Simulation summary

Task: estimate the HSE06+D3(BJ) result for TlZnF6 [No. 2].
Answer: calculated E_gap 0.00 eV

Q: What does PET-OMAD-S (machine-learned potential) give for Ta4V [No. 166]?
A: The C44 is 31.56 GPa, the Poisson's ratio (Voigt–Reuss–Hill average) is 0.422, the longitudinal wave speed cL in a polycrystal is 3.716 km/s, the transverse elastic wave velocity in the polycrystal is 1.365 km/s and the ΘD (elastic) is 180.2 K.

Task: estimate the HSE result for Fr6Se2IBr [No. 187].
Answer: calculated direct band gap 2.138 eV

Task: estimate the GGA-PBEsol result for InGa6N4Sb3 [Cm].
Answer: D(E) averaged from about 0.4 eV below to about 0.4 eV above EF 0.242 states/eV per atom

Task: estimate the PET-OMAD-S+D3(BJ) (machine-learned potential) result for Al2Cd2Se3Te2 [No. 164].
Answer: bulk modulus B 45 GPa

Task: estimate the HSE result for PtCaH4 [No. 71].
Answer: calculated direct band gap 2.525 eV

Task: estimate the HISS+SOC result for WHf3CN3 [No. 38].
Answer: D(E) averaged from about 0.2 eV below to about 0.2 eV above EF 0.179 states/eV per atom

Q: What does r²SCAN give for Ga2AlB3N2As4 [Cm]?
A: The heat of formation is -0.19 eV atom⁻¹.

Task: estimate the GGA-PBEsol result for Pt2RuNb [No. 123].
Answer: C13 212.5 GPa, C33 457.9 GPa, C44 191.7 GPa, direction-averaged ωp 4.920 eV, basal-plane Drude plasma energy ħω_p 4.419 eV and c-axis Drude plasma frequency 5.795 eV

Q: What does DFT-LDA give for GaHf2C [No. 166]?
A: The calculated E_gap is 0.00 eV.

Q: What does PET-OMAD-S (machine-learned potential) give for HfMg2O4 [No. 74]?
A: The directionally averaged lattice thermal conductivity κL at 300 K is 14.04 W/m·K and the κl,avg (300 K, no isotope scattering) is 14.26 W/m·K.

Task: estimate the r²SCAN result for CuYSrS3 [No. 63].
Answer: lowest zone-centre optic mode frequency (negative when imaginary) 61.48 1/cm, average high-frequency dielectric constant 5.979 and mean long-wavelength refractive index 2.445